vdW-DF-cx predicts that Mg<sub>4</sub>Ge (space group P4/nmm, No. 129) has a formation energy of -0.1 eV atom⁻¹. DFT (r2SCAN) gives fcc scandium(III) hydride a net transport spin polarization along the majority-spin direction of 0.00 %, a smallest unscreened plasma frequency for any polarisation direction of 2.65 eV, a maximum directional plasma frequency ω<sub>p</sub>,max of 2.65 eV, a resistivity–MFP product of 27.1 10⁻¹⁶ Ω m², a ρ × λ (best axis) of 27.1 10⁻¹⁶ Ω m² and a resistivity scaling figure of merit ρ<sub>0</sub> × λ (worst axis) of 27.1 10⁻¹⁶ Ω m².